formula & space group & method & calculated E$_g$ [eV] \\
\hline
Sn$_2$WO$_5$ & P2$_1$/c & HSE06+D3 & 2.9 \\